First-principles data

With DFT-r2SCAN, we obtain for orthorhombic Al2 Au3 Ba1 (Cmcm) a real part of the dielectric constant at a wavelength of 633 nm of -2.3 and an imaginary permittivity ε″ at 633 nm of 16.